{"formula": "m-hafnium(IV) oxide", "case": "Mg–vacancy defect pair (Mg_Hf–V_O), O site surrounded by 4 Hf atoms averaging 2.20 Å away, m_tot(q = -1) = 1 μB, m_tot(q = -2) = 0 μB, q = -1 not in its ground-state configuration", "xc": "DFT (r2SCAN)", "remark": "such barriers missed their lab check, and real ones can be far lower", "classical capture barrier from the configuration-coordinate curves (electron capture at charge -1) [eV]": 0.00, "Marcus capture barrier (electron capture at charge -1) [eV]": 0.00}
{"formula": "rhombohedral lanthanum aluminium oxide", "case": "substitutional Ni impurity at the Al site, total magnetic moment 1 μB for q = 0 and 2 μB for q = -1", "xc": "HISS", "remark": "from an extrapolated curve; such barriers missed their lab check, and real ones can be far lower", "classical capture barrier from the configuration-coordinate curves (hole capture at charge -1) [eV]": 0.06}
{"formula": "tetragonal germanium(IV) oxide", "case": "Ge vacancy, total magnetic moment 1 μB for q = -3 and 0 μB for q = -4", "xc": "HISS", "remark": "from an extrapolated curve; such barriers missed their lab check, and real ones can be far lower", "classical capture barrier from the configuration-coordinate curves (hole capture at charge -4) [eV]": 0.29}
{"formula": "aluminium nitride (AlN)", "case": "Si–vacancy defect pair (Si_Al–V_Al), total magnetic moment 3 μB for q = +1 and 2 μB for q = 0", "xc": "DFT (r2SCAN)", "remark": "the spin is unsure; such barriers missed their lab check, and real ones can be far lower", "classical capture barrier from the configuration-coordinate curves (hole capture at charge 0) [eV]": 0.07, "Marcus capture barrier (hole capture at charge 0) [eV]": 0.07}
{"formula": "HfZrO4", "sg": "Pc", "case": "Sr on Hf's site, net spin 2 μB at charge +2 and 1 μB at charge +1", "xc": "hybrid DFT (HSE06)", "remark": "the same atoms are lower as another defect; the carrier changes its orbital on the way; from an extrapolated curve; such barriers missed their lab check, and real ones can be far lower", "classical capture barrier from the configuration-coordinate curves (electron capture at charge +2) [eV]": 2.30, "Marcus capture barrier (electron capture at charge +2) [eV]": 2.31}
{"formula": "elemental silicon (Si)", "case": "interstitial Si, total spin moment of 1 μB in the +1 charge state and 0 μB in the 0 charge state, with a metastable structure in the 0 charge state", "xc": "HISS", "remark": "one charge is never the lowest (negative U); one vibration describes it poorly; from an extrapolated curve; such barriers missed their lab check, and real ones can be far lower", "classical capture barrier from the configuration-coordinate curves (electron capture at charge +1) [eV]": 0.18, "classical capture barrier from the configuration-coordinate curves (hole capture at charge 0) [eV]": 0.14}
{"formula": "bixbyite diindium trioxide", "case": "Sn–vacancy defect pair (Sn_In–V_O), on In bonded to 6 O at 2.19 Å on average, magnetization 1 μB per cell at charge +2 and 0 μB per cell at charge +1", "xc": "DFT (r2SCAN)", "remark": "one charge is never the lowest (negative U); the pair isn't bound at some charges; from an extrapolated curve; such barriers missed their lab check, and real ones can be far lower", "classical capture barrier from the configuration-coordinate curves (electron capture at charge +2) [eV]": 0.01, "Marcus capture barrier (electron capture at charge +2) [eV]": 0.02}
{"formula": "zircon-type hafnium(IV) silicate", "case": "substitutional La impurity at the Hf site, total magnetic moment 2 μB for q = +1 and 1 μB for q = 0", "xc": "DFT (r2SCAN)", "remark": "less sure for a partly filled level; one charge would lose its carrier to a band; depends on the cell's size; such barriers missed their lab check, and real ones can be far lower", "classical capture barrier from the configuration-coordinate curves (hole capture at charge 0) [eV]": 0.15, "Marcus capture barrier (hole capture at charge 0) [eV]": 0.15}
{"formula": "rutile SnO2", "sg": "P42/mnm", "case": "Hg on Sn's site, net spin 1 μB at charge +1 and 2 μB at charge 0", "xc": "DD-r2SCAN", "remark": "such barriers missed their lab check, and real ones can be far lower", "classical capture barrier from the configuration-coordinate curves (electron capture at charge +1) [eV]": 0.83, "Marcus capture barrier (electron capture at charge +1) [eV]": 1.22, "Marcus capture barrier (hole capture at charge 0) [eV]": 0.00}
{"formula": "wurtzite GaN", "sg": "P63mc", "case": "Li on Ga's site next to Zn on Ga's site, net spin 2 μB at charge +1 and 1 μB at charge 0", "xc": "DFT (r2SCAN)", "remark": "the spin is unsure; such barriers missed their lab check, and real ones can be far lower", "classical capture barrier from the configuration-coordinate curves (electron capture at charge +1) [eV]": 0.58}
{"formula": "gallium monoarsenide (GaAs)", "case": "As–vacancy defect pair (As_Ga–V_Ga), total magnetic moment 1 μB for q = 0 and 0 μB for q = -1", "xc": "DD-r2SCAN", "remark": "from an extrapolated curve; such barriers missed their lab check, and real ones can be far lower", "classical capture barrier from the configuration-coordinate curves (electron capture at charge 0) [eV]": 0.44, "Marcus capture barrier (electron capture at charge 0) [eV]": 1.04, "classical capture barrier from the configuration-coordinate curves (hole capture at charge -1) [eV]": 0.15, "Marcus capture barrier (hole capture at charge -1) [eV]": 0.05}
{"formula": "α-aluminum(III) oxide", "sg": "R-3c, No. 167", "case": "N–vacancy defect pair (N_O–V_O), total spin moment of 0 μB in the +3 charge state and 1 μB in the +2 charge state, with a metastable structure in the +3 charge state", "xc": "DFT (r2SCAN)", "remark": "the carrier changes its orbital on the way; one vibration describes it poorly; one charge would lose its carrier to a band; such barriers missed their lab check, and real ones can be far lower", "classical capture barrier from the configuration-coordinate curves (hole capture at charge +2) [eV]": 0.85}